{"formula": "TiNi₄Al₅", "sg": "P4/mmm", "xc": "GGA-PBEsol", "resistivity ρ at 300 K [μΩ cm]": 13.0}
{"formula": "LaIrSiN", "sg": "P4/nmm", "xc": "LDA", "formation energy per atom [eV/atom]": -1.41}
{"formula": "CoRuPd₄Al₆", "sg": "I4/mmm", "xc": "MACE-MPA-0 (machine-learned potential)", "θD from the mean sound velocity [K]": 408.7}
{"formula": "CsSrSb", "sg": "P4/nmm", "xc": "HSE06", "CBM effective mass [m0]": 0.23}
{"formula": "ordered Rb₀.₅K₁.₅Se", "sg": "P-4m2", "xc": "r²SCAN", "mean atomic volume [Å³ per atom]": 39.3}
{"formula": "rhombohedral aluminum carbide", "case": "+2% biaxial strain in the (10-10) plane", "xc": "GGA-PBEsol", "lowest zone-center optical phonon frequency (negative if imaginary) [cm^-1]": 165.6, "lattice thermal conductivity at 300 K, averaged over x, y and z [W m⁻¹ K⁻¹]": 20.10, "phonon thermal conductivity perpendicular to the c-axis at 300 K [W m⁻¹ K⁻¹]": 20.91, "c-axis phonon thermal conductivity κph at T = 300 K [W m⁻¹ K⁻¹]": 18.48, "κl,avg (300 K, no isotope scattering) [W m⁻¹ K⁻¹]": 20.14}
{"formula": "Pd₃Ge", "sg": "I4/mcm", "xc": "WC", "N(E) within ~0.4 eV of EF [states/eV per atom]": 0.356}
{"formula": "ordered NaMgSb₀.₅As₀.₅", "sg": "P4/nmm", "case": "2 + 2 superlattice", "xc": "r2SCAN+rVV10", "directionally averaged hole effective mass (harmonic mean) [m0]": 0.461}
{"formula": "TlInRuH₆", "sg": "P312", "xc": "r²SCAN", "formation energy per atom [eV/atom]": 0.01}
{"formula": "ordered Sn₀.₅Ge₀.₅S₀.₂₅Te₀.₅Se₀.₂₅", "sg": "Pm", "xc": "r2SCAN+rVV10", "remark": "doubtful", "CBM effective mass [m0]": 0.20}
{"formula": "MgAg₂SbS₄", "sg": "I-42m", "xc": "HSE06", "mean atomic volume [Å³ per atom]": 24.7}
{"formula": "Li₃YSc₂S₃Te₃", "sg": "P31m", "case": "+0.8% biaxial strain in the (10-10) plane", "xc": "HSE06", "mean atomic volume [Å³ per atom]": 24.9}